Computed values

Q: What does DFT (r2SCAN) give for La8MgAl7O24 in Pm-3m?
A: The volume is 11.0 Å³/atom.